Simulation summary

1. Pb3STeSe [#63]: TASK calculated band gap 1.24 eV